{"compound": "amorphous In-Ga-Zn oxide (In:Ga:Zn = 5:1:3)", "system": "O atom (bonded to 2 In, 1 Ga and 1 Zn; 3.95 Å from the defect) at interstitial H (charge -1; as H on metal; nearest metals In at 1.9 Å, In at 1.9 Å, In at 2.5 Å, In at 2.8 Å and Zn at 3.3 Å)", "method": "r²SCAN", "remark": "not checked against measurements; a learned potential made the glass; usually not the lowest form at this charge; without the cell's charged background, about 0.2 eV higher per unit of positive charge; with the core hole its sign may differ", "O 1s binding energy shift without final-state effects, relative to the O average in the defect-free film [eV]": 0.07, "initial-state ΔBE(O 1s) vs. the same atom without the defect [eV]": -0.01}
{"compound": "amorphous InGaZnO_x (In/Ga/Zn molar ratio 2/1/1)", "system": "O atom (bonded to 1 In, 1 Ga and 2 Zn; 2.81 Å from the defect) at an O vacancy holding one H (charge -1; as H on metal; the missing O was bonded to 1 Ga and 2 Zn; nearest metals Zn at 1.6 Å, Ga at 1.6 Å, Zn at 2.2 Å, Zn at 2.6 Å and In at 3.3 Å)", "method": "r²SCAN", "remark": "not checked against measurements; a learned potential made the glass; the structure isn't a minimum in HSE06; it may ionize in a larger cell; metals trap two of the electrons, and in HSE06 such forms are almost never as stable as charge +1; without the cell's charged background, about 0.2 eV higher per unit of positive charge; with the core hole its sign may differ", "O 1s binding energy shift without final-state effects, relative to the O average in the defect-free film [eV]": -0.31, "initial-state ΔBE(O 1s) vs. the same atom without the defect [eV]": -0.22}
{"compound": "amorphous InGaZnO_x (In/Ga/Zn molar ratio 1/2/1)", "system": "O atom (neighbours Ga at 1.93 Å (which has 4 O), Ga at 2.02 Å (4 O), Zn at 2.07 Å (5 O), In at 2.30 Å (5 O); 2.9 Å from the defect) at an O vacancy (charge +2; the missing O was bonded to 2 Ga and 1 Zn; nearest metals Zn at 2.2 Å, Ga at 2.3 Å, Ga at 2.6 Å, Zn at 3.3 Å and Zn at 3.5 Å)", "method": "r²SCAN", "remark": "not checked against measurements; a learned potential made the glass; without the cell's charged background, about 0.2 eV higher per unit of positive charge; with the core hole its sign may differ", "O 1s binding energy shift without final-state effects, relative to the O average in the defect-free film [eV]": 0.87, "initial-state ΔBE(O 1s) vs. the same atom without the defect [eV]": 1.08}
{"compound": "amorphous In-Ga oxide (In:Ga = 1:1)", "system": "O atom (bonded to 2 In and 1 Ga; 3.19 Å from the defect) at an O vacancy (charge +2; the missing O was bonded to 2 In and 1 Ga; nearest metals In at 2.2 Å, In at 2.2 Å, Ga at 2.3 Å, Ga at 3.5 Å and Ga at 3.5 Å)", "method": "r²SCAN", "remark": "not checked against measurements; a learned potential made the glass; without the cell's charged background, about 0.2 eV higher per unit of positive charge; with the core hole its sign may differ", "O 1s binding energy shift without final-state effects, relative to the O average in the defect-free film [eV]": 0.21, "initial-state ΔBE(O 1s) vs. the same atom without the defect [eV]": 0.20}
{"compound": "amorphous InGaZnO_x (In/Ga/Zn molar ratio 10/1/1)", "system": "O atom (bonded to 3 In; 2.48 Å from the defect) at interstitial H (charge -1; as H on metal; nearest metals In at 2.0 Å, In at 2.0 Å, In at 2.5 Å, In at 3.0 Å and Zn at 3.1 Å)", "method": "r²SCAN", "remark": "not checked against measurements; a learned potential made the glass; usually not the lowest form at this charge; without the cell's charged background, about 0.2 eV higher per unit of positive charge; with the core hole its sign may differ", "O 1s binding energy shift without final-state effects, relative to the O average in the defect-free film [eV]": -0.32, "initial-state ΔBE(O 1s) vs. the same atom without the defect [eV]": -0.34}
{"compound": "a-In-Zn-O (cation ratio In:Zn = 1:1)", "system": "O atom (bonded to 2 In and 2 Zn; to 1 In and 2 Zn without the defect; 3.90 Å from the defect) at an O vacancy holding two H (charge 0; as two H on metals; the missing O was bonded to 4 In; nearest metals In at 2.1 Å, In at 2.1 Å, In at 2.3 Å, In at 2.5 Å and In at 3.5 Å)", "method": "r²SCAN", "remark": "not checked against measurements; a learned potential made the glass; includes a lasting rearrangement of the glass; with the core hole its sign may differ", "O 1s binding energy shift without final-state effects, relative to the O average in the defect-free film [eV]": -0.59, "initial-state ΔBE(O 1s) vs. the same atom without the defect [eV]": -0.08}
{"compound": "amorphous InGaZnO4 generated with a cooling rate of 3 K/ps", "system": "O atom (bonded to 2 Ga and 1 Zn; 2.94 Å from the defect) at interstitial H (charge +1; as a hydroxyl; nearest metals Ga at 2.3 Å, Zn at 2.4 Å, Zn at 2.5 Å, Ga at 2.6 Å and Zn at 3.2 Å)", "method": "r²SCAN", "remark": "not checked against measurements; a learned potential made the glass; without the cell's charged background, about 0.2 eV higher per unit of positive charge; with the core hole its sign may differ", "O 1s binding energy shift without final-state effects, relative to the O average in the defect-free film [eV]": -0.45, "initial-state ΔBE(O 1s) vs. the same atom without the defect [eV]": -0.06}
{"compound": "amorphous InGaZnO_x (In/Ga/Zn molar ratio 3/1/1)", "system": "O atom (bonded to 3 In and 1 Zn; 3.89 Å from the defect) at interstitial H (charge -1; as a hydroxyl; nearest metals In at 2.7 Å, In at 2.8 Å, In at 2.9 Å, In at 3.0 Å and Zn at 3.1 Å)", "method": "r²SCAN", "remark": "not checked against measurements; a learned potential made the glass; metals trap two of the electrons, and in HSE06 such forms are almost never as stable as charge +1; includes a lasting rearrangement of the glass; without the cell's charged background, about 0.2 eV higher per unit of positive charge; with the core hole its sign may differ", "O 1s binding energy shift without final-state effects, relative to the O average in the defect-free film [eV]": -0.24, "initial-state ΔBE(O 1s) vs. the same atom without the defect [eV]": -0.03}
{"compound": "amorphous InGaZnO_x (In/Ga/Zn molar ratio 1/3/2)", "system": "O atom (bonded to 1 In, 1 Ga and 1 Zn; 2.94 Å from the defect) at an O vacancy (charge 0; the missing O was bonded to 2 In, 1 Ga and 1 Zn; nearest metals In at 1.4 Å, Ga at 1.6 Å, In at 2.5 Å, Zn at 2.6 Å and Ga at 3.7 Å)", "method": "r²SCAN", "remark": "not checked against measurements; a learned potential made the glass; with the core hole its sign may differ", "O 1s binding energy shift without final-state effects, relative to the O average in the defect-free film [eV]": 0.00, "initial-state ΔBE(O 1s) vs. the same atom without the defect [eV]": -0.02}
{"compound": "amorphous InGaZnO_x (In/Ga/Zn molar ratio 3/1/2)", "system": "O atom (bonded to 2 In and 1 Ga; 3.81 Å from the defect) at an O vacancy (charge +2; the missing O was bonded to 2 In and 1 Ga; nearest metals Ga at 2.4 Å, In at 2.6 Å, Ga at 3.2 Å, In at 3.3 Å and Zn at 3.4 Å)", "method": "r²SCAN", "remark": "not checked against measurements; a learned potential made the glass; without the cell's charged background, about 0.2 eV higher per unit of positive charge; with the core hole its sign may differ", "O 1s binding energy shift without final-state effects, relative to the O average in the defect-free film [eV]": 0.16, "initial-state ΔBE(O 1s) vs. the same atom without the defect [eV]": 0.08}
{"compound": "a-In-Ga-O (cation ratio In:Ga = 2:1)", "system": "O atom (bonded to 4 In; to 3 In without the defect; 3.36 Å from the defect) at an O vacancy (charge +2; the missing O was bonded to 3 In and 1 Ga; nearest metals Ga at 2.1 Å, In at 2.2 Å, In at 2.6 Å, In at 2.6 Å and Ga at 3.3 Å)", "method": "r²SCAN", "remark": "not checked against measurements; a learned potential made the glass; without the cell's charged background, about 0.2 eV higher per unit of positive charge; with the core hole its sign may differ", "O 1s binding energy shift without final-state effects, relative to the O average in the defect-free film [eV]": 0.78, "initial-state ΔBE(O 1s) vs. the same atom without the defect [eV]": 0.47}
{"compound": "amorphous In-Ga oxide (In:Ga = 1:2)", "system": "O atom (neighbours Ga at 1.92 Å (which has 6 O), In at 2.08 Å (6 O), In at 2.13 Å (5 O); 3.02 Å from the defect) at interstitial H (charge -1; as H on metal; nearest metals In at 1.8 Å, Ga at 2.1 Å, Ga at 3.1 Å, Ga at 3.4 Å and Ga at 3.7 Å)", "method": "r²SCAN", "remark": "not checked against measurements; a learned potential made the glass; usually not the lowest form at this charge; without the cell's charged background, about 0.2 eV higher per unit of positive charge; with the core hole its sign may differ", "O 1s binding energy shift without final-state effects, relative to the O average in the defect-free film [eV]": -1.20, "initial-state ΔBE(O 1s) vs. the same atom without the defect [eV]": -0.53}
{"compound": "amorphous InGaZnO_x (In/Ga/Zn molar ratio 1/3/6)", "system": "O atom (bonded to 1 In, 1 Ga and 1 Zn; 2.78 Å from the defect) at an O vacancy holding one H (charge +1; as H on metal; the missing O was bonded to 1 In, 1 Ga and 1 Zn; nearest metals Ga at 2.0 Å, Zn at 2.3 Å, In at 2.7 Å, Zn at 3.3 Å and Zn at 3.5 Å)", "method": "r²SCAN", "remark": "not checked against measurements; a learned potential made the glass; includes a lasting rearrangement of the glass; without the cell's charged background, about 0.2 eV higher per unit of positive charge; with the core hole its sign may differ", "O 1s binding energy shift without final-state effects, relative to the O average in the defect-free film [eV]": -0.40, "initial-state ΔBE(O 1s) vs. the same atom without the defect [eV]": 0.12}
{"compound": "amorphous In-Zn oxide (In:Zn = 1:3)", "system": "O atom (bonded to 4 Zn; 3.13 Å from the defect) at an O vacancy holding one H (charge -1; as H on metal; the missing O was bonded to 1 In and 3 Zn; nearest metals In at 1.4 Å, Zn at 1.8 Å, Zn at 2.1 Å, Zn at 2.7 Å and Zn at 3.3 Å)", "method": "r²SCAN", "remark": "not checked against measurements; a learned potential made the glass; it may ionize in a larger cell; metals trap two of the electrons, and in HSE06 such forms are almost never as stable as charge +1; without the cell's charged background, about 0.2 eV higher per unit of positive charge; with the core hole its sign may differ", "O 1s binding energy shift without final-state effects, relative to the O average in the defect-free film [eV]": -0.46, "initial-state ΔBE(O 1s) vs. the same atom without the defect [eV]": 0.01}
{"compound": "amorphous In-Ga-Zn oxide (In:Ga:Zn = 3:2:1)", "system": "O atom (bonded to 2 Ga and 1 Zn; to 1 In, 2 Ga and 1 Zn without the defect; 2.34 Å from the defect) at an O vacancy (charge 0; the missing O was bonded to 2 In and 2 Ga; nearest metals In at 2.1 Å, In at 2.1 Å, Ga at 2.1 Å, Ga at 2.4 Å and In at 3.5 Å)", "method": "r²SCAN", "remark": "not checked against measurements; a learned potential made the glass; with the core hole its sign may differ", "O 1s binding energy shift without final-state effects, relative to the O average in the defect-free film [eV]": 0.28, "initial-state ΔBE(O 1s) vs. the same atom without the defect [eV]": 0.13}
{"compound": "amorphous InGaZnO_x (In/Ga/Zn molar ratio 2/1/2)", "system": "O atom (bonded to 2 In and 2 Zn; 3.53 Å from the defect) at an O vacancy (charge 0; the missing O was bonded to 3 In and 1 Ga; nearest metals Ga at 1.6 Å, In at 1.9 Å, In at 2.4 Å, In at 2.4 Å and Ga at 3.5 Å)", "method": "r²SCAN", "remark": "not checked against measurements; a learned potential made the glass; with the core hole its sign may differ", "O 1s binding energy shift without final-state effects, relative to the O average in the defect-free film [eV]": 0.28, "initial-state ΔBE(O 1s) vs. the same atom without the defect [eV]": 0.15}
{"compound": "a-In-Zn-O (cation ratio In:Zn = 1:2)", "system": "O atom (bonded to 1 In and 3 Zn; 2.93 Å from the defect) at an O vacancy holding two H (charge +2; as one H on metal and a hydroxyl; the missing O was bonded to 2 In and 2 Zn; nearest metals Zn at 1.9 Å, In at 2.0 Å, In at 2.3 Å, Zn at 3.0 Å and Zn at 3.5 Å)", "method": "r²SCAN", "remark": "not checked against measurements; a learned potential made the glass; without the cell's charged background, about 0.2 eV higher per unit of positive charge; with the core hole its sign may differ", "O 1s binding energy shift without final-state effects, relative to the O average in the defect-free film [eV]": -0.05, "initial-state ΔBE(O 1s) vs. the same atom without the defect [eV]": 0.23}
{"compound": "amorphous In-Ga-Zn oxide (In:Ga:Zn = 1:1:4)", "system": "O atom (bonded to 1 Ga and 3 Zn; 2.86 Å from the defect) at an O vacancy (charge +2; the missing O was bonded to 1 In and 3 Zn; nearest metals Zn at 1.9 Å, Zn at 2.1 Å, In at 2.2 Å, Zn at 2.5 Å and Zn at 3.6 Å)", "method": "r²SCAN", "remark": "not checked against measurements; a learned potential made the glass; without the cell's charged background, about 0.2 eV higher per unit of positive charge; with the core hole its sign may differ", "O 1s binding energy shift without final-state effects, relative to the O average in the defect-free film [eV]": 0.80, "initial-state ΔBE(O 1s) vs. the same atom without the defect [eV]": 0.51}
{"compound": "amorphous InGaZnO_x (In/Ga/Zn molar ratio 4/2/3)", "system": "O atom (bonded to 4 In; to 3 In without the defect; 3.28 Å from the defect) at an O vacancy (charge 0; the missing O was bonded to 3 In; nearest metals In at 1.6 Å, In at 2.0 Å, In at 2.2 Å, Ga at 3.0 Å and Zn at 3.2 Å)", "method": "r²SCAN", "remark": "not checked against measurements; a learned potential made the glass; with the core hole its sign may differ", "O 1s binding energy shift without final-state effects, relative to the O average in the defect-free film [eV]": -0.33, "initial-state ΔBE(O 1s) vs. the same atom without the defect [eV]": 0.26}
{"compound": "amorphous In-Zn oxide (In:Zn = 5:1)", "system": "O atom (of a hydroxyl; neighbours In at 2.13 Å (which has 6 O), In at 2.42 Å (5 O), In at 2.50 Å (6 O), In at 2.62 Å (5 O); H at 1.014 Å; 1.01 Å from the defect) at interstitial H (charge -1; as a hydroxyl; nearest metals In at 2.5 Å, In at 2.6 Å, In at 2.6 Å, In at 2.7 Å and In at 3.0 Å)", "method": "r²SCAN", "remark": "not checked against measurements; a learned potential made the glass; it may ionize in a larger cell; metals trap two of the electrons, and in HSE06 such forms are almost never as stable as charge +1; includes a lasting rearrangement of the glass; without the cell's charged background, about 0.2 eV higher per unit of positive charge; with the core hole its sign may differ", "O 1s binding energy shift without final-state effects, relative to the O average in the defect-free film [eV]": -0.04, "initial-state ΔBE(O 1s) vs. the same atom without the defect [eV]": 0.06}
{"compound": "amorphous In-Ga-Zn oxide (In:Ga:Zn = 1:1:2)", "system": "O atom (bonded to 2 In and 1 Ga; 2.78 Å from the defect) at interstitial H (charge -1; as a hydroxyl; nearest metals Zn at 2.3 Å, Zn at 2.4 Å, In at 2.5 Å, Ga at 2.6 Å and Ga at 2.8 Å)", "method": "r²SCAN", "remark": "not checked against measurements; a learned potential made the glass; it may ionize in a larger cell; metals trap two of the electrons, and in HSE06 such forms are almost never as stable as charge +1; without the cell's charged background, about 0.2 eV higher per unit of positive charge; with the core hole its sign may differ", "O 1s binding energy shift without final-state effects, relative to the O average in the defect-free film [eV]": -0.40, "initial-state ΔBE(O 1s) vs. the same atom without the defect [eV]": -0.15}
{"compound": "amorphous InGaZnO_x (In/Ga/Zn molar ratio 2/1/3)", "system": "O atom (bonded to 2 Ga and 1 Zn; to 1 In, 2 Ga and 1 Zn without the defect; 2.49 Å from the defect) at an O vacancy (charge +2; the missing O was bonded to 2 In and 2 Zn; nearest metals Zn at 2.5 Å, Zn at 2.5 Å, In at 2.5 Å, In at 3.0 Å and Zn at 3.1 Å)", "method": "r²SCAN", "remark": "not checked against measurements; a learned potential made the glass; without the cell's charged background, about 0.2 eV higher per unit of positive charge; with the core hole its sign may differ", "O 1s binding energy shift without final-state effects, relative to the O average in the defect-free film [eV]": 0.33, "initial-state ΔBE(O 1s) vs. the same atom without the defect [eV]": 0.05}
{"compound": "amorphous In-Ga-Zn oxide (In:Ga:Zn = 5:1:6)", "system": "O atom (bonded to 1 In, 1 Ga and 1 Zn; 3.07 Å from the defect) at an O vacancy (charge 0; the missing O was bonded to 1 In, 1 Ga and 2 Zn; nearest metals Ga at 1.7 Å, In at 1.8 Å, Zn at 1.9 Å, Zn at 2.8 Å and Zn at 2.9 Å)", "method": "r²SCAN", "remark": "not checked against measurements; a learned potential made the glass; with the core hole its sign may differ", "O 1s binding energy shift without final-state effects, relative to the O average in the defect-free film [eV]": -0.25, "initial-state ΔBE(O 1s) vs. the same atom without the defect [eV]": -0.05}
{"compound": "amorphous InGaZnO_x (In/Ga/Zn molar ratio 2/2/1)", "system": "O atom (bonded to 2 In and 1 Ga; 2.91 Å from the defect) at interstitial H (charge -1; as a hydroxyl; nearest metals In at 2.6 Å, In at 2.6 Å, In at 2.8 Å, Zn at 3.1 Å and In at 3.2 Å)", "method": "r²SCAN", "remark": "not checked against measurements; a learned potential made the glass; metals trap two of the electrons, and in HSE06 such forms are almost never as stable as charge +1; includes a lasting rearrangement of the glass; without the cell's charged background, about 0.2 eV higher per unit of positive charge; with the core hole its sign may differ", "O 1s binding energy shift without final-state effects, relative to the O average in the defect-free film [eV]": -0.28, "initial-state ΔBE(O 1s) vs. the same atom without the defect [eV]": -0.07}